In2Po5, sheet by GGA-PBEsol -> conduction band minimum below the vacuum level 3.9 eV
HfSSe in C2/m, #12, atomically thin sheet, 1-layer slab by LDA -> conduction band minimum below the vacuum level 5.4 eV
ordered In$_{0.5}$Ga$_{0.5}$Sb(0 1 0) surface in Pmc2$_1$, #26, 7.7 Å thin film by HISS -> conduction band minimum below the vacuum level 3.9 eV
CdI$_2$ (cadmium diiodide), neutral Cd vacancy ($\mathrm{V_{Cd}}$) in a sheet, 36 atoms/cell by HISS -> conduction band minimum below the vacuum level 7.1 eV